Simulation summary

* SbSn2 (I4/mmm, No. 139): r2SCAN+rVV10 states at the Fermi level 0.46 per eV per atom
* Lu3C2H (Immm, No. 71): r²SCAN sunlight absorbed by an opaque piece 64 %, daylight through a 10 nm film 43 %, width of hyperbolic range 0.00 eV, mean interband ε2 from 800 to 2500 nm 9.4
* CrP2O7 (P21/c): r2SCAN+U hole mass (along b) 3.3 m_e, hole mass (at 6° from a) 3.5 m_e, hole mass (at 6° from the normal to the ab plane) 6.6 m_e
* C3SbTi4 (P6_3/mmc, No. 194): r²SCAN interband ε2 (0.5 eV) 61, interband ε2 (0.75 eV) 44, interband ε2 (1 eV) 37, interband ε2 (1.25 eV) 27, interband ε2 (1.5 eV) 23, interband ε2 (2 eV) 15
* CuLa2Pt4Sn3 (P-4m2, No. 115): r²SCAN energy of formation -0.88 eV per atom
* C16H14CoN4O2S2 (P-1, No. 2): r2SCAN+rVV10 gap slope with pressure -46.1 meV/GPa, calculated gap slope with log volume 0.53 eV, calculated least direct gap slope with log volume 0.37 eV, log moment slope with log volume -0.03, hydrostatic bulk modulus 11.5 GPa
* Al4CuNi3 (P4/mmm, No. 123): r²SCAN plasma frequency 6.38 eV, rms Fermi velocity 7.61 ×10⁵ m/s, resistivity times mean free path 9.42 ×10⁻¹⁶ Ω m², lowest plasma frequency 5.79 eV, highest plasma frequency 6.66 eV, resistivity times mean free path along best axis 8.76 ×10⁻¹⁶ Ω m²
* Ag6Al5Zn (C2/m, No. 12): r²SCAN interband ε2 (0.5 eV) 76, interband ε2 (0.75 eV) 58, interband ε2 (1 eV) 40, interband ε2 (1.25 eV) 30, interband ε2 (1.5 eV) 22, interband ε2 (2 eV) 19